DFT results

[r²SCAN+rVV10] H-terminated Si(110) (one H per surface Si atom), band of the rock of CH3 bonded to Si (mixed with the antisymmetric Si-C stretch of CH3 bonded to Si; the 2nd highest in wavenumber of 3 such; 2 modes per cell) at the reacting site after the step Si-H* + SiMe3(NMe2) → Si-SiMe3* + HNMe2, in-plane cell area of 1.3 nm² (remark: the product may have lower forms): share of the named motion in the band = 64 %
[DFT-PBEsol] anatase TiO2 with 2 In for Ti and 1 O vacancy in 12 formula units, lowest arrangement found, stress-free, space group P1, the ideal anatase cell's axes a ≤ b (remark: the same calculation in r2SCAN+rVV10 missed its lab check): soft-mode frequency along a = 264 cm-1, soft-mode frequency along b = 108 cm-1, soft-mode frequency along c = 329 cm-1, soft-mode share of the ionic permittivity along a = 0.11, soft-mode share of the ionic permittivity along b = 0.15, soft-mode share of the ionic permittivity along c = 0.09
[transition-state theory on rev-vdW-DF2//r²SCAN+rVV10] amorphous SiO2 with 4.1 OH per nm², reaction C6H4N3* + H2O → benzotriazole + OH* at a full inhibitor layer of benzotriazole (bound by benzotriazole + OH* → C6H4N3* + H2O; 2.1 per nm²), 1.45 nm² cell, gas at 10 Pa (remark: r2SCAN+rVV10 missed its lab check on layers' densities and losses; one patch of a glass that a learned potential made; the slab has a lower form): Arrhenius activation energy of desorption of the gaseous product (250 °C) = 0.58 eV, log10 of the rate constant of desorption of the gaseous product in s⁻¹ (250 °C) = 11.2
[B2GP-PLYP-D3(BJ)//ωB97X-D3(BJ)] gaseous InMe3(NH3), name: amminetrimethylindium (remark: not checked against measurements; the ion is at best metastable; a dipole-bound anion wouldn't show in this basis): adiabatic electron affinity (the anion is in loosely held pieces) = -0.25 eV
[LC-ωPBE-D3(BJ)/SMD//B3LYP-D4] wet-etch step in which HF in water breaks the Si-O bond of the SiO2 cluster model Si(OH)3-OSiH3, 1 further explicit water, etchant at 1 mol/L, associative path (remark: this method missed its lab check): Gibbs energy barrier at 25 °C (largest rise from the reactants or any minimum reached first) = 78.0 kJ/mol, log10 of the Eyring rate per bond in s⁻¹ (25 °C, 1 mol/L of etchant) = -0.9
[r²SCAN with spin–orbit coupling] hexagonal lithium monoboride (#194) (remark: not checked against measurements; the lattice has imaginary phonons at 295 K in one or more functionals): Fermi surface area summed over both spins = 17.4 Å⁻², mean Fermi velocity = 8.58 ×10⁵ m/s, density of states at the Fermi level = 0.177 states/(eV atom)
[LAK with a full core hole on r²SCAN geometries] In-Ga-Zn oxide (amorphous, 10:1:1 metal atomic ratio), O atom (neighbours In at 2.01 Å (which has 6 O), In at 2.05 Å (6 O), In at 2.22 Å (5 O)), melt-quench model no. 4, without defects, 1 eV smearing, energy calibration from the experimental ZnO peak position (remark: not checked against measurements; a learned potential made the glass): peak cross-section of the O K-edge absorption (the only peak) = 0.99 Mb
[DFT-HSE06] monoclinic HfO2 (P21/c), N on O's site next to interstitial H, charge -1, spin 1/2, on the O site with 3 Hf at a mean 2.08 Å, about C1 symmetry, nucleus: Hf with 7 O at 2.08 to 2.25 Å, 3.26 Å from the atom with the most spin (remark: hardly checked against measurements for such a metal; this charge is never the stable one; the orbital term is left out, and may be large; the isotropic part lacks core polarization): isotropic ¹⁷⁷Hf hyperfine coupling a = -21.5 MHz, axial ¹⁷⁷Hf hyperfine coupling b (A∥ = a + 2b) = 5.76 MHz
[rev-vdW-DF2] single Sb adatom on monolayer h-BN, unreacted with the surface (remark: the same calculation in r2SCAN+rVV10 missed its lab check): binding energy against the free atom (positive if bound) = 0.18 eV
[PBE0-D3(BJ)] gas-phase reaction V(NHMe)4 → V(NHMe)3 + NHMe: V-N distance to the leaving ligand in the reactant = 1.850 Å, total Wiberg-Mayer bond order to the leaving ligand = 0.98, relaxed force constant of the bond that breaks = 329 N/m, Bader charge on the leaving ligand in the reactant = -0.49 e, electronic dissociation energy to unrelaxed fragments = 332 kJ/mol
[PBEsol + non-self-consistent spin-orbit coupling on rescaled r²SCAN geometries] cubic zirconium(III) nitride (#225), unsupported (100) film with a thickness of 1.83 nm, made, 8 monolayers: density of states at the Fermi level = 0.310 states/(eV atom)
[ωB97X-D3(BJ)] gaseous IrF4, name: iridium tetrafluoride: Hirshfeld charge on the Ir atom = 0.69 e, Hirshfeld charge on each F atom = -0.17 e, Hirshfeld spin population on the Ir atom = 2.13, Hirshfeld spin population on each F atom = 0.22
[DFT-r2SCAN] MoSi2 (I4/mmm), C11b structure, in tension along [110], other stresses relaxed (remark: past the first instability in r2SCAN): distance between the Mo-Si neighbours that the load stretches most (at 27.5% tensile strain) = 3.155 Å
[DFT-r2SCAN] Ga2O3 in the amorphous state, Ga atom (bonded to 5 O; 3.55 Å from the defect) at interstitial H (charge -1; as H on metal; nearest metals Ga at 1.5 Å, Ga at 2.3 Å, Ga at 3.0 Å, Ga at 3.4 Å and Ga at 3.5 Å) (remark: not checked against measurements; a learned potential made the glass; usually not the lowest form at this charge; includes a lasting rearrangement of the glass; without the cell's charged background, about 0.2 eV higher per unit of positive charge; with the core hole its sign may differ): initial-state Ga 1s binding-energy shift (relative to its element's mean in the defect-free film) = -0.11 eV, initial-state Ga 1s binding-energy shift (relative to the same atom without the defect) = 0.01 eV
[scalar-relativistic r²SCAN] pair of neutral Sc and Sb atoms in vacuum, unrestricted formalism, lowest electronic state obtained: net number of unpaired spins (2.4 Å apart) = 0.00
[r²SCAN on r²SCAN+rVV10 geometries] bare TiN(100) surface, F atom (bonded to Ti of the surface; one of 3 alike) of reacted NF3 (split into N (on N and Ti) and 3 × F (on Ti)), surface coverage 0.86 nm⁻² (remark: other products may be lower): Bader charge of F (ground state) = -0.66 e, Bader charge of F (with the core hole, counting its charge) = 0.01 e, adsorbate's gain of Bader electrons with the core hole (which overstates the charge transfer) = 0.40, range of the initial-state F 1s shifts over the like atoms (highest less lowest) = 0.11 eV
[r²SCAN+rVV10] clean Ru(0001), Cl atom (bonded to 3 Ru of the surface; one of 2 alike) of the adsorbed product of the step SiH2Cl* → SiH2* + Cl* (earlier: SiH2Cl2 dissociates at its bond to Cl), surface coverage 0.99 nm⁻² (remark: two H had left the Si atom beforehand, which the equation doesn't show; the product may have lower forms): shortest bond length Cl-Ru (to the surface) = 2.45 Å, longest bond length Cl-Ru (to the surface) = 2.52 Å, height above the adsorbate-free surface's top heavy atom = 1.9 Å
[LDA on r²SCAN+rVV10 geometries] a shorted capacitor of polar (Pca21) Hf0.5Zr0.5O2 (111) between Ru(0001) electrodes, 6 cation planes thick, ordered alloy, hcp Ru strained to fit the film, abrupt single-domain model, polarization counted from cubic fluorite, with 1 O removed for each outermost cation at its top interface, at the top electrode (remark: the same calculation in r2SCAN+rVV10 missed its lab check; includes any change in the interface's bonding): change in the electron barrier on polarization switching (pointing away from the electrode minus toward it) = 0.10 eV
[r²SCAN-D4//ωB97X-D3(BJ)] dissociative ionization of gas-phase RhOCl2 by electron impact to give RhCl2⁺ + O + 2e⁻ (remark: not checked against measurements; a ground state's spin is unsure): thermochemical threshold energy at 0 K = 13.73 eV
[r²SCAN+rVV10] Al_Hf at the 180° domain wall on (010) in polar orthorhombic Hf0.5Zr0.5O2 (space group Pca2_1), opposite sign of tetragonal distortion in the two domains, no polar-layer offset, local Pbca structure, cations layered along [001], defect of charge -1 at fractional coordinates (0, 0, 0) of the paraelectric parent, wall area 53 Å² per defect (remark: not checked against measurements; uncorrected for its images' field, which can attract the wall): binding energy to the wall (positive if they attract) = 0.015 eV, size of its energy difference between the two domains = 0.003 eV
[r²SCAN on r²SCAN+rVV10 geometries] amorphous InGaZnO4 with 6.9 OH groups/nm², surface O atom (bonded to H and Ga, and to Ti of the adsorbate; 0.9 Å below the adsorbate-free surface's top heavy atom) beside the adsorbed product of the step O-H* + TiCl4 → O-TiCl3* + HCl, surface coverage 0.86 nm⁻² (remark: one small patch, and a learned potential made the glass; the surface is metastable, as it has a lower form; the product may have lower forms): Bader charge of O (ground state) = -1.27 e, Bader charge of O (with the core hole, counting its charge) = -0.84 e
[optB88-vdW//rev-vdW-DF2] reaction Ir(acac)3(g) + 69/2 O3(g) → Ir(s) + 15 CO2(g) + 69/2 O2(g) + 21/2 H2O(g), acac: acetylacetonate (remark: this method missed its lab check, putting depositions too far uphill): electronic reaction energy = -117.93 eV, reaction free energy with each gas at 1 bar (200 °C) = -134.55 eV, reaction free energy with each gas at 1 bar (300 °C) = -138.09 eV, reaction free energy with each gas at 1 bar (400 °C) = -141.55 eV
[DFT-r2SCAN] gallium zinc oxide (amorphous, 1 Ga per 2 Zn), O atom (bonded to 1 Ga and 3 Zn; 3.86 Å from the defect) at interstitial H (charge +1; as a hydroxyl; nearest metals Zn at 2.3 Å, Ga at 2.4 Å, Ga at 2.8 Å, Zn at 3.0 Å and Zn at 3.1 Å) (remark: such values missed their lab check; a learned potential made the glass; includes a lasting rearrangement of the glass): quadrupole coupling C_Q of ¹⁷O = -1.80 MHz, field-gradient asymmetry η = 0.57
[DFT-r2SCAN] In-doped rocksalt Al0.67Sc0.33N with 16.7% of the cation sites substituted, σ = 0, single SQS configuration, Al24Sc16In8N48 (remark: the same calculation in HSE06 missed its lab check): calculated band gap (counting any defect levels) = 2.07 eV
[B3LYP-D4/C-PCM] second transition state in the aqueous cleavage of the Si-C bond of Si(OH)2F-CH2SiH3 (a cluster model of SiC or SiCO) by F⁻, 3 further explicit waters, etchant at 1 mol/L, associative path; at this point: Si-C breaks and H transfer: Si-C distance (bond to the leaving group) = 2.712 Å, magnitude of the imaginary frequency = 388 cm-1
[r²SCAN with half a core hole] In-Ga-Zn oxide (amorphous, 3:1:2 metal atomic ratio), O atom (of a hydroxyl; neighbours Zn at 2.14 Å (which has 5 O), In at 2.15 Å (6 O), In at 2.57 Å (6 O); H at 0.979 Å; 0.98 Å from the defect) at interstitial H (charge +1; as a hydroxyl; nearest metals Zn at 2.4 Å, In at 2.5 Å, In at 2.7 Å, Ga at 3.0 Å and In at 3.0 Å), broadening = 1 eV, energy calibrated to expt. ZnO peak (remark: not checked against measurements; a learned potential made the glass): peak cross-section of the O K-edge absorption (1st of 3 peaks) = 0.81 Mb, peak cross-section of the O K-edge absorption (2nd of 3 peaks) = 1.40 Mb, peak cross-section of the O K-edge absorption (3rd of 3 peaks) = 0.44 Mb
[r²SCAN+rVV10] clean Ge(001) 2×1, reaction P (adatom) + Ge (top layer) → P (top layer) + Ge (adatom) (an adatom's exchange into the top layer), A = 2.56 nm² per surface cell (remark: not checked against measurements): activation barrier = 0.66 eV, reverse barrier = 0.79 eV
[r²SCAN + a Boltzmann size-effect model] cubic CaCu4In (#216), monocrystalline with (110) top facet, current flow along [1-10], zero surface specularity (remark: not checked against measurements; its bulk resistivity comes from a calculation that missed its lab check): thin-film resistivity at 295 K (5 nm thick) = 30.7 μΩ cm, thin-film resistivity at 295 K (10 nm thick) = 22.1 μΩ cm, thin-film resistivity at 295 K (20 nm thick) = 17.9 μΩ cm
[ωB97X-D3(BJ)] the reactant complex of the gas-phase abstraction Cu(iPr-amd) + OH → Cu(CH3CH(CH3)NC(CH3)NC(CH3)CH3) + H2O, doublet; iPr-amd: N,N'-diisopropylacetamidinate: C-H distance (bond that the reaction breaks) = 1.11 Å, C-H Mayer bond order (bond that the reaction breaks) = 0.91, O-H distance (bond that the reaction forms) = 5.33 Å, O-H Mayer bond order (bond that the reaction forms) = 0.00
[r²SCAN+rVV10] bare W(110), surface W atom (bonded to 10 W, and to 3 C of the adsorbate; level with the adsorbate-free surface's top heavy atom) beside reacted thiophene (split into C4H4 (on W) and S (on W)), coverage 0.88 per nm² (remark: other products may be lower): shortest bond length W-W = 2.68 Å, longest bond length W-W = 3.25 Å, shortest bond length W-C (to the adsorbate) = 2.21 Å, longest bond length W-C (to the adsorbate) = 2.63 Å
[LAK with a full core hole on r²SCAN geometries] indium zinc oxide (amorphous, 1 In per 1 Zn), O atom (of a hydroxyl; neighbours In at 2.09 Å (which has 5 O), Zn at 2.21 Å (5 O), In at 2.24 Å (6 O); H at 1.005 Å; 1.0 Å from the defect) at interstitial H (charge +1; as a hydroxyl; nearest metals In at 2.5 Å, In at 2.7 Å, In at 2.7 Å, Zn at 2.8 Å and Zn at 2.9 Å), broadening = 1 eV, energy calibrated to expt. ZnO peak (remark: not checked against measurements; a learned potential made the glass; includes a lasting rearrangement of the glass): peak cross-section of the O K-edge absorption (the only peak) = 1.38 Mb
[ωB97M-V//ωB97X-D3(BJ)] the gas-phase dissociation RuMeF2⁻ → RuF2⁻ + CH3 (remark: not checked against measurements): dissociation energy at 0 K = 1.90 eV